DFT results

With GFN1-xTB (tight binding), we obtain for InGaAlAs3 (space group P3m1) (remark: without LO-TO splitting) a top optical phonon of 341 cm-1.

Calculations on K2TiCl6 (space group No. 225) (in the unit cell of Rb2TiCl6) with LDA yield a calculated band gap of 1.93 eV.

With PET-MAD-S 1.6 (machine-learned potential), we obtain for Y3ScCu4 (space group No. 229) (biaxial ε_∥ = +3%, (001) plane) an energy relative to the unstrained cell of 14.64 meV/atom and a mean in-plane stress, positive in tension of 3.819 GPa.

Calculations on ScGaN2 (space group No. 156) (under 3 GPa) with HSE06 yield a calculated smallest direct gap of 3.264 eV.

In experiments on InN (P63mc), the band gap is 0.7 eV (300 K, direct). Calculations on rock-salt InN (space group Fm-3m) with LDA yield a calculated band gap of 0.17 eV.

With LDA, we obtain for AuInS2 (space group No. 156) (remark: doubtful) a mean Fermi velocity of 3.821 10⁵ m/s.

With PBEsol, we obtain for GeSi7 (space group P-43m) (-2.25% biaxial strain in the (001) plane, other dimensions held) (remark: without LO-TO splitting) a top optical phonon of 525 cm-1.

With LDA, we obtain for an isolated sheet of InGaSTe2 (in the unit cell of InSbSTe2) a calculated band gap of 0.00 eV.

With PBEsol, we obtain for Ti4AlN3 MAX phase (biaxial ε_∥ = +1%, (0001) plane) a strain normal to the (0001) plane of -0.541 %.

Calculations on ZrSn3S8 (space group No. 164) (in the unit cell of ZrSn3Se8) with HSE06 yield a calculated smallest direct gap of 1.723 eV.

Calculations on Al2PAs (space group No. 46) with PBEsol yield a hole mass (harmonic mean over directions) of 0.289 m_e and an energy relative to the P-4m2 order of 0.758 meV/atom.

Calculations on FePtNi2 (space group No. 51) (+1.2% [100] uniaxial strain) with PBEsol yield a longest distance from Fe to its first shell of neighbours of 2.769 Å and a mean transverse strain of -0.368 %.